Calculations on Li2CuSbSe4 in I-42m with GGA-PBEsol yield a bulk modulus of 38 GPa.
With r2SCAN meta-GGA, we obtain for Al$_{2}$Rh$_{3}$S in I4/mmm a bulk modulus of 63 GPa.
Calculations on Ta$_{2}$Sb in P4/nmm with r²SCAN+D4 yield a bulk modulus of 65 GPa.
Calculations on nickel dichromate in Cmcm with r²SCAN+U+rVV10 yield a bulk modulus of 20 GPa.
Calculations on Ti$_{6}$AlO$_{3}$ in P6$_{3}$/mmc with GGA-PBEsol yield a bulk modulus of 184 GPa.
Calculations on LiB$_{32}$N$_{32}$ in P$\bar{3}$m1 with r²SCAN+rVV10 yield a bulk modulus of 148 GPa.
With r2SCAN meta-GGA, we obtain for MgFrSb in Pnma a bulk modulus of 12 GPa.
With r2SCAN meta-GGA, we obtain for Lu2UO6 in P42/mnm a bulk modulus of 163 GPa.